Calculated properties

the reaction Si2H6* → SiH3SiH2* + H* on Co/Si-terminated CoSi(100) precovered with 13.7 Si per nm² (1.17 nm² cell) was studied in harmonic transition-state theory on rev-vdW-DF2 (remark: this method missed its lab check on clean surfaces' barriers), where its log10 of the forward rate constant in s⁻¹ (200 °C) equals 7.4, its log10 of the forward rate constant in s⁻¹ (300 °C) equals 8.1, its log10 of the forward rate constant in s⁻¹ (400 °C) equals 8.7, its log10 of the backward rate constant in s⁻¹ (300 °C, per site at unit coverages) equals -0.2 and its log10 of the reaction probability per collision from the gas (300 °C) equals -3.6.

the reaction N2H4* → 2 NH2* on Ru(10-15) precovered with 2.4 Me-amd per nm² (1.69 nm² cell, Me-amd: N,N'-dimethylacetamidinate) was studied in harmonic transition-state theory on RPBE//rev-vdW-DF2, where its log10 of the forward rate constant in s⁻¹ (200 °C) equals 9.7, its log10 of the forward rate constant in s⁻¹ (300 °C) equals 10.3, its log10 of the forward rate constant in s⁻¹ (400 °C) equals 10.7 and its log10 of the backward rate constant in s⁻¹ (300 °C, per site at unit coverages) equals -4.7.